Within r2SCAN+rVV10, the reaction O-H* + MnCp2 → O-Mn(C5H5)* + CpH (first ligand exchange) on α-cristobalite SiO2(101) with 4.9 single silanols per nm² (1.63 nm² cell) (remark: this method missed its lab check on barriers; a spin crossing wasn't calculated) is found to have a forward reaction barrier from the adsorbed state of 0.65 eV, an E<sub>TS</sub> relative to separated reactants of -0.45 eV, a ΔE‡_rev (adsorbed products) of 0.59 eV and an overall activation energy, largest rise from any state to a later one, with desorption included of 0.74 eV.
The etch step (*Ge)2(*GeH)GeH + NF2(g) → (*Ge)2(*GeH)Ge• + NHF2(g) (NF2• taking H) on Ge(100)-2×1 with the dangling bond of every dimer atom saturated by one H (1.28 nm² cell) was studied in rev-vdW-DF2//r2SCAN+rVV10 (remark: r2SCAN+rVV10 missed its lab check on barriers; semilocal DFT tends to lower or remove radicals' barriers), where its ΔE‡ relative to the adsorbed reactants equals 0.11 eV, its TS energy relative to isolated reactants equals -0.02 eV, its ΔE‡_rev (adsorbed products → TS) equals 0.48 eV and its overall activation energy (maximum energy rise from any state to any later state, desorption included) equals 0.24 eV.
Within rev-vdW-DF2//r2SCAN+rVV10, the reaction Si-H* + GeBr4 → Si-GeBr3* + HBr (ligand exchange on a hydrogen-ended surface) on 2×1-reconstructed Si(100) surface with each dimer atom capped by a single hydrogen atom (1.18 nm² cell) (remark: not checked against measurements) is found to have a barrier height ΔE‡ referenced to the adsorbed reactant state of 1.37 eV, a TS energy relative to isolated reactants of 0.95 eV, a ΔE‡_rev (adsorbed products → TS) of 1.43 eV and an overall activation energy (maximum energy increase from any state to any later state, including desorption) of 1.37 eV.
The reaction O-H* + Si2Cl6 → O-Si(SiCl3)Cl2* + HCl (first ligand exchange; SiCl3 = trichlorosilyl) on hydroxylated m-HfO<sub>2</sub>(001), OH_br density = 7.6 nm⁻² (br = bridging) (1.06 nm² cell) was studied in RPBE//r2SCAN+rVV10 (remark: r2SCAN+rVV10 missed its lab check on barriers; a higher saddle may lie on the way; a lower path may exist), where its reaction barrier, largest energy increase from a minimum to a saddle equals 1.65 eV and its E<sub>TS</sub> relative to separated reactants equals 1.90 eV.
Within rev-vdW-DF2//r2SCAN+rVV10, the etch step (*Si)CH3 + H(g) → *Si• + CH4(g) (H• breaking the last C-Si back bond, from the C side; once the site has reacted with 2 H2) on 4H-SiC(000-1), with one H on each top C atom (0.98 nm² cell) (remark: r2SCAN+rVV10 missed its lab check on barriers; a lower path may exist; on the hexagonally stacked one of this polytype's two terraces; semilocal DFT tends to lower or remove radicals' barriers) is found to have a ΔE‡ relative to the adsorbed reactants of 0.15 eV, a TS energy relative to isolated reactants of 0.05 eV and an overall activation energy (maximum energy rise from any state to any later state, desorption included) of 0.15 eV.
Within HSE06-D3(BJ)//r2SCAN+rVV10, the etch step (*N)2(*NH)Si(OH) + HF(g) + NH3(g) → (*N)2SiF(OH)···*NH2 + NH3(g) (HF adding across the Si-N back bond (to *NH), with NH3 as the proton's relay) on β-Si<sub>3</sub>N<sub>4</sub>(0001) with a mixed termination of 6.0 OH nm⁻² and 6.0 NH nm⁻² (1.50 nm² cell) (remark: r2SCAN+rVV10 missed its lab check on barriers; a higher saddle may lie on the way; a lower path may exist; a proton is already shared or passed in the adsorbed state; the saddle covers only a later part of the step; the surface is metastable, as it has a lower form) is found to have a ΔE‡ relative to the adsorbed reactants of 1.63 eV and an overall activation energy (maximum energy rise from any state to any later state, desorption included) of 1.94 eV.